Computed values

compound & space group & theory & remark & result & experiment \\
\hline
Sr5TaN4F2 & Amm2 & r²SCAN & - & band gap pressure coefficient 17.8 meV/GPa; calculated volumetric deformation potential of the energy gap -1.19 eV; calculated hydrostatic deformation potential of the lowest direct gap (dE/d ln V) 0.87 eV; fractional change in magnetic moment per fractional change in volume -0.04; K 66.9 GPa & - \\
Fr$_2$I$_5$V & Fmm2, orthorhombic & r²SCAN+U+rVV10 & - & magnetic moment per atom 0.0 μB/atom & - \\
Br$_4$CaLi$_2$ & C2/m, monoclinic & r²SCAN+rVV10 & - & conduction-band effective mass 0.81 m0 & - \\
MoN$_3$Y & C2/c, monoclinic & r²SCAN & - & m$_h$* (2° from c) 0.54 m0; m* of holes at 2° from the normal to (100) 1.8 m0; hole effective mass along b 2.7 m0 & - \\
C16H36Ag2N4O5 & C2 & r²SCAN+rVV10 & - & B/G ratio 3.73; longitudinal sound velocity 3.20 km/s; shear sound velocity 1.42 km/s; mean sound speed 1.61 km/s; Debye temperature 234 K; minimum lattice thermal conductivity 0.81 W/(m K) & - \\
Cd$_3$F$_{10}$Rb$_4$ & I4/mmm, tetragonal & r²SCAN & - & conduction-band effective mass parallel to the ab plane 0.47 m0; electron effective mass along the c axis 0.66 m0 & - \\
Cu$_8$LaSc$_3$ & P3m1, trigonal & r²SCAN & - & DOS at the Fermi level 0.66 per eV per atom & - \\
Cu$_2$ScSi$_2$Y & P-3m1, trigonal & r²SCAN & - & plasma frequency 3.15 eV; square root of the mean-square Fermi velocity 4.40 ×10⁵ m/s; product of electrical resistivity ρ and carrier mean free path λ 24.4 ×10⁻¹⁶ Ω m²; smallest principal plasma frequency 2.19 eV; ω$_p$,max 3.53 eV; ρλ product along the best axis 19.9 ×10⁻¹⁶ Ω m² & - \\
Ge$_2$LaLi & Pnma, orthorhombic & r²SCAN & metallic, and in good metals electrons carry most of the heat & Wiedemann–Franz estimate of κ$_e$ at T = 300 K 8.8 W/(m K); B/G ratio 1.32; longitudinal sound velocity 4.58 km/s; shear sound velocity 2.81 km/s; mean sound speed 3.10 km/s; Debye temperature 331 K; minimum lattice thermal conductivity 0.73 W/(m K) & - \\
Fe$_8$Hf$_3$Sc & R3m, rhombohedral & r²SCAN with spin–orbit coupling & - & Sc orbital moment for magnetization along the c axis -0.005 μB; Sc orbital magnetic moment (spin quantization axis along a) -0.003 μB & - \\
Ba$_2$Sb$_2$Zn & Ibam, orthorhombic & r²SCAN+rVV10 & - & electron DOS effective mass 0.99 m0; CB effective density of states at 300 K 2.5e+19 cm^-3; energy separation to the next conduction band 0.19 eV; hole mass 0.58 m0; density of states effective mass of holes 1.3 m0; effective density of states in the valence band at 300 K 3.6e+19 cm^-3 & - \\
RbCoFe2Br8 & P1 & r²SCAN+U+rVV10 & - & NN Fe–Br separation 2.33 Å; NN Co–Br separation 2.50 Å; NN Rb–Br separation 3.39 Å & - \\
BaLa$_2$Pt$_9$ & R-3m, rhombohedral & r²SCAN & - & compression modulus 159 GPa & - \\
BrK$_6$O$_5$Sb & F-43m, cubic & r²SCAN+rVV10 shifted to the HSE06 gap & - & n$_∞$ 1.61; electronic contribution to the dielectric constant 2.59; real refractive index (589 nm) 1.65; direct-transition absorption onset at α = 1 × 10⁴ cm⁻¹ 2.59 eV; calculated blueshift of the absorption onset from the bandgap 0.06 eV; direct-transition absorption onset at α = 10 × 10⁴ cm⁻¹ 4.68 eV & - \\
MnRh$_6$Sn & P4/mmm, tetragonal & r²SCAN & - & volume per atom 14 Å3/atom & - \\
LaScSn & P4/nmm, tetragonal & r²SCAN & - & NN Sc–Sn separation 3.05 Å; NN La–Sn separation 3.39 Å & - \\
Cu7Au3Ga4 & C2/m & r²SCAN & - & ρλ figure of merit along the worst transport axis 11.8 ×10⁻¹⁶ Ω m² & - \\
Np2BrF6 & C2/m & r²SCAN & - & electron DOS effective mass 7.1 m0; CB effective density of states at 300 K 4.8e+20 cm^-3; energy separation to the next conduction band of the same spin 1.03 eV; energy distance to the bottom of the conduction band of opposite spin 2.08 eV; hole mass 23 m0; density of states effective mass of holes 12 m0 & - \\
magnesium gallate & Cm, monoclinic & r²SCAN shifted to the HSE06 gap & - & n$_∞$ 1.82; electronic contribution to the dielectric constant 3.32; real refractive index (589 nm) 1.85; optical anisotropy Δn in the long-wavelength limit 0.010; birefringence (λ = 589 nm) 0.009; Abbe value 46 & MgGa2O4 (spinel, Fd-3m): refractive index 1.869 (single crystal, at 800 nm, ellipsometry) \\
Al$_{12}$Pt$_7$Sc$_2$ & P-6, hexagonal & r²SCAN & - & N(E$_F$) with SOC 0.33 per eV per atom; spin-orbit-corrected cohesive energy E$_{coh}$ 5.11 eV atom⁻¹ & - \\
ScSn$_5$ & Cmmm, orthorhombic & r²SCAN & - & N(E$_F$) with SOC 0.59 per eV per atom & - \\
Cu$_2$FeLa$_8$ & C2/m, monoclinic & r²SCAN & - & magnetic moment per atom 0.0 μB/atom & - \\
KDy(C$_2$O$_4$)(SO$_4$)·H$_2$O & P2$_1$/c, monoclinic & HSE06 & 4f levels left out & calculated E$_g$ 5.1 eV & - \\
MoSe$_4$Te$_4$W$_3$ & P3m1, trigonal & r²SCAN+rVV10 & - & calculated direct band gap with SOC 0.40 eV & - \\